amorphous Ga-Zn oxide (Ga:Zn = 1:2), Ga atom (neighbours O at 1.85, 1.87 and 1.88 Å; H at 1.64 Å; nearest metal Zn at 2.96 Å; 1.64 Å from the defect) at an O vacancy holding one H (charge +1; as H on metal; the missing O was bonded to 1 Ga and 3 Zn; nearest metals Ga at 1.8 Å, Zn at 2.0 Å, Zn at 2.3 Å, Zn at 3.1 Å and Ga at 3.4 Å)
functional: HSE06 ΔSCF on r2SCAN geometries
remark: not checked against measurements; a learned potential made the glass; includes a lasting rearrangement of the glass; without the cell's charged background, about 0.2 eV higher per unit of positive charge
Ga 2p core-level binding energy shift relative to the Ga average in the defect-free film: 0.61 eV

amorphous gallium-zinc oxide (2:1 Ga:Zn), Ga atom (neighbours O at 1.84, 1.85 and 1.91 Å; H at 1.57 Å; nearest metal Zn at 2.96 Å; 1.57 Å from the defect) at interstitial H (charge -1; as H on metal; nearest metals Ga at 1.6 Å, Ga at 2.7 Å, Zn at 2.8 Å, Zn at 3.0 Å and Ga at 3.0 Å)
functional: LAK ΔSCF on r2SCAN geometries
remark: not checked against measurements; a learned potential made the glass; usually not the lowest form at this charge; includes a lasting rearrangement of the glass; without the cell's charged background, about 0.2 eV higher per unit of positive charge
Ga 2p core-level binding energy shift relative to the Ga average in the defect-free film: -0.42 eV

amorphous Ga2O3, Ga atom (with a share of the trapped electrons; neighbours O at 1.89, 1.91 and 2.00 Å; nearest metal Ga at 2.54 Å; 1.4 Å from the defect) at an O vacancy (charge 0; the missing O was bonded to 3 Ga; nearest metals Ga at 1.4 Å, Ga at 1.7 Å, Ga at 2.3 Å, Ga at 3.0 Å and Ga at 3.6 Å)
functional: r2SCAN ΔSCF
remark: not checked against measurements; a learned potential made the glass
Ga 2p core-level binding energy shift relative to the Ga average in the defect-free film: -0.52 eV

amorphous In-Ga oxide (In:Ga = 1:2), Ga atom (neighbours O at 1.87, 1.92, 2.13 and 2.18 Å; H at 1.55 Å; nearest metal Ga at 2.87 Å; 1.55 Å from the defect) at an O vacancy holding one H (charge +1; as H on metal; the missing O was bonded to 2 In and 1 Ga; nearest metals Ga at 1.9 Å, In at 2.7 Å, Ga at 3.0 Å, Ga at 3.2 Å and In at 3.2 Å)
functional: HSE06 ΔSCF on r2SCAN geometries
remark: not checked against measurements; a learned potential made the glass; without the cell's charged background, about 0.2 eV higher per unit of positive charge
Ga 2p core-level binding energy shift relative to the Ga average in the defect-free film: 0.05 eV

amorphous In-Ga oxide (In:Ga = 1:5), Ga atom (neighbours O at 1.81, 1.81, 1.83 and 1.91 Å; nearest metal Ga at 2.83 Å), defect-free, quenched sample 6
functional: HSE06 ΔSCF on r2SCAN geometries
remark: not checked against measurements; a learned potential made the glass
Ga 2p core-level binding energy shift relative to the Ga average in the defect-free film: -0.13 eV

In-Ga-Zn oxide (amorphous, 1:2:1 metal atomic ratio), Ga atom (with a share of the trapped electrons; neighbours O at 1.94, 2.01 and 2.07 Å; nearest metal Zn at 2.46 Å; 1.85 Å from the defect) at an O vacancy holding one H (charge -1; as H on metal; the missing O was bonded to 1 In, 1 Ga and 1 Zn; nearest metals Zn at 1.7 Å, Ga at 1.9 Å, In at 2.6 Å, Ga at 3.0 Å and Ga at 3.4 Å)
functional: r2SCAN ΔSCF
remark: not checked against measurements; a learned potential made the glass; it may ionize in a larger cell; metals trap two of the electrons, and in HSE06 such forms are almost never as stable as charge +1; without the cell's charged background, about 0.2 eV higher per unit of positive charge
Ga 2p core-level binding energy shift relative to the Ga average in the defect-free film: -0.69 eV

zinc-blende gallium phosphide (No. 216), oxygen-silicon pair (O_{P}–Si_{Ga}), charge 0, atom: Ga with 1 O at 1.97 Å and 3 P at 2.33 to 2.45 Å, 2.0 Å from the defect
functional: HSE06 ΔSCF on r2SCAN geometries
remark: such values missed their lab check, which had only other elements; one k-point can split like atoms by about 0.3 eV
ΔBE(Ga 2p) vs. defect-free bulk: 0.40 eV

In-Ga-Zn oxide (amorphous, 3:2:1 metal atomic ratio), Ga atom (neighbours O at 1.83, 1.88 and 1.89 Å; H at 1.58 Å; nearest metal In at 3.07 Å; 1.58 Å from the defect) at an O vacancy holding two H (charge 0; as two H on metals; the missing O was bonded to 2 In and 2 Ga; nearest metals Ga at 1.6 Å, Ga at 1.9 Å, In at 2.9 Å, In at 3.4 Å and In at 3.5 Å)
functional: HSE06 ΔSCF on r2SCAN geometries
remark: not checked against measurements; a learned potential made the glass; includes a lasting rearrangement of the glass
Ga 2p core-level binding energy shift relative to the Ga average in the defect-free film: 0.11 eV

amorphous HfO2 on amorphous InGaZn4O7, Ga atom (bonded to 3 O at 1.86 to 1.89 Å and 1 N at 1.93 Å; bonded to the added N; 0.4 Å into the amorphous InGaZn4O7 from the interface) at an O vacancy with added N (charge +1; 0.2 Å into the amorphous HfO2 from the interface) in a stack
functional: r2SCAN ΔSCF on HSE06 geometries
remark: atoms' shifts narrowly missed their lab check; one small model of the interface
EB − ⟨EB⟩ for Ga 2p (average taken inside the amorphous InGaZn4O7 without the defect): -0.23 eV

amorphous gallium-zinc oxide (5:1 Ga:Zn), Ga atom (with a share of the trapped electrons; neighbours O at 1.92, 1.93 and 1.96 Å; nearest metal Ga at 2.39 Å; 3.39 Å from the defect) at interstitial H (charge -1; as a hydroxyl; nearest metals Ga at 2.5 Å, Ga at 2.5 Å, Ga at 2.5 Å, Zn at 2.6 Å and Ga at 3.2 Å)
functional: LAK ΔSCF on r2SCAN geometries
remark: not checked against measurements; a learned potential made the glass; metals trap two of the electrons; without the cell's charged background, about 0.2 eV higher per unit of positive charge
Ga 2p core-level binding energy shift relative to the Ga average in the defect-free film: -0.16 eV

In-Ga-Zn oxide (amorphous, 1:4:1 metal atomic ratio), Ga atom (neighbours O at 1.86, 1.88, 1.94 and 2.17 Å; H at 1.64 Å; nearest metal Ga at 3.00 Å; 1.64 Å from the defect) at an O vacancy holding one H (charge -1; as H on metal; the missing O was bonded to 1 In and 2 Ga; nearest metals In at 1.8 Å, Ga at 1.8 Å, Ga at 2.4 Å, Ga at 3.2 Å and Ga at 3.3 Å)
functional: LAK ΔSCF on r2SCAN geometries
remark: not checked against measurements; a learned potential made the glass; metals trap two of the electrons, and in HSE06 such forms are almost never as stable as charge +1; without the cell's charged background, about 0.2 eV higher per unit of positive charge
Ga 2p core-level binding energy shift relative to the Ga average in the defect-free film: -0.50 eV

pseudomorphic Al0.25Ga0.75N on GaN(0001), Ga atom (bonded to 1 H at 1.82 Å and 4 N at 1.97 to 2.03 Å; bonded to the added H; 1.6 Å into the GaN from the interface at the N face (000-1) of GaN) at interstitial H (charge -1; 2.3 Å into the GaN from the interface at the N face (000-1) of GaN) in a stack
functional: r2SCAN ΔSCF on HSE06 geometries
remark: atoms' shifts narrowly missed their lab check; one small model of the interface; the alloy is an ordered stand-in
ΔBE(Ga 2p) vs. the interior average of defect-free GaN: -0.73 eV

amorphous indium-gallium oxide (3:1 In:Ga), Ga atom (with a share of the trapped electrons; neighbours O at 1.85, 1.90 and 1.92 Å; nearest metal Ga at 3.06 Å; 1.7 Å from the defect) at an O vacancy (charge 0; the missing O was bonded to 2 In and 2 Ga; nearest metals Ga at 1.7 Å, In at 2.3 Å, Ga at 2.4 Å, In at 2.5 Å and Ga at 3.5 Å)
functional: LAK ΔSCF on r2SCAN geometries
remark: not checked against measurements; a learned potential made the glass; the structure isn't a minimum in HSE06; it may ionize in a larger cell
Ga 2p core-level binding energy shift relative to the Ga average in the defect-free film: -1.33 eV

In-Ga-Zn oxide (amorphous, 2:3:1 metal atomic ratio), Ga atom (neighbours O at 1.85, 1.87, 2.15 and 2.16 Å; H at 1.58 Å; nearest metal In at 3.29 Å; 1.58 Å from the defect) at an O vacancy holding two H (charge +2; as one H on metal and a hydroxyl; the missing O was bonded to 2 In and 2 Ga; nearest metals Ga at 1.9 Å, Ga at 2.4 Å, In at 2.5 Å, In at 3.0 Å and In at 3.4 Å)
functional: r2SCAN ΔSCF
remark: not checked against measurements; a learned potential made the glass; without the cell's charged background, about 0.2 eV higher per unit of positive charge
Ga 2p core-level binding energy shift relative to the Ga average in the defect-free film: 0.15 eV

zinc-blende gallium arsenide, nitrogen-sulfur pair (N_{As}–S_{As}), charge +1, atom: Ga with 1 N at 2.03 Å, 2 As at 2.48 Å and 1 S at 2.62 Å, 2.0 Å from the defect
functional: PBEsol ΔSCF on r2SCAN geometries
remark: such values missed their lab check, which had only other elements; one k-point can split like atoms by about 0.3 eV
ΔBE(Ga 2p) vs. defect-free bulk: 0.82 eV

amorphous indium-gallium oxide (2:1 In:Ga), Ga atom (with a share of the trapped electrons; neighbours O at 1.82, 1.95 and 2.02 Å; nearest metal Ga at 2.49 Å; 2.31 Å from the defect) at an O vacancy holding one H (charge -1; as H on metal; the missing O was bonded to 2 In and 2 Ga; nearest metals In at 1.9 Å, Ga at 2.1 Å, In at 2.2 Å, Ga at 2.3 Å and Ga at 3.4 Å)
functional: HSE06 ΔSCF on r2SCAN geometries
remark: not checked against measurements; a learned potential made the glass; it may ionize in a larger cell; metals trap two of the electrons, and in HSE06 such forms are almost never as stable as charge +1; includes a lasting rearrangement of the glass; without the cell's charged background, about 0.2 eV higher per unit of positive charge
Ga 2p core-level binding energy shift relative to the Ga average in the defect-free film: -0.57 eV